DFT results

chalcopyrite NaPN2 by r2SCANh -> formation energy -0.8 eV per atom
Ca3CdCr8O16 (P-4m2) by r2SCAN+U -> formation energy -2.5 eV per atom
As1 Ca3 Rh5 (R-3m) by r2SCAN+rVV10 -> formation energy -0.6 eV per atom
N1 Ti1 by r2SCAN -> formation energy -1.9 eV per atom [experiment: formation enthalpy = -338 kJ/mol, or -1.75 eV/atom (cubic, 298 K)]
Cd2 Co15 Lu2 (R-3m) by r2SCAN -> formation energy 0.0 eV per atom
Ge1 Mg4 Ni2 O8 (I4/mmm) by r2SCAN+U -> formation energy -2.4 eV per atom
Be2 Co3 Ge1 (P-3m1) by r2SCAN -> formation energy -0.2 eV per atom
HfNbNi6 (P-6m2) by r2SCAN -> formation energy -0.4 eV per atom